Computed values

When a Si atom (bonded to 4 O at 1.60 to 1.64 Å; 4.8 Å from the defect's centre; 4.0 Å into the amorphous SiO2 from the other interface) at interstitial C (charge 0; 5.7 Å into the amorphous SiO2 from the interface) in a stack of SiO<sub>2</sub>-covered 4H-SiC(1-100) is calculated with r2SCAN ΔSCF on HSE06 geometries (remark: atoms' shifts narrowly missed their lab check; one small model of the interface; the frozen core made Si's shifts 12% too large in test molecules; includes this model's interface dipole), the core-level Si 2p binding-energy shift (relative to the mean line inside the 4H-SiC without the defect) is 2.64 eV.
We ran PBEsol ΔSCF on HSE06 geometries on a Si atom (bonded to 4 Si at 2.34 to 2.58 Å; 2.1 Å from the defect's centre; 6.3 Å into the Si from the interface) at a Si vacancy (charge -1; spin moment 1 μB; 7.7 Å into the Si from the interface) in a stack of SiO<sub>2</sub>/Si(001) stack compressed biaxially by 1.5% (remark: atoms' shifts narrowly missed their lab check; one small model of the interface; the mean of any spin-split line; the frozen core made Si's shifts 12% too large in test molecules; not converged with the cell's size) and found that its core-level Si 2p binding-energy shift (relative to the same atom without the defect) is -0.61 eV.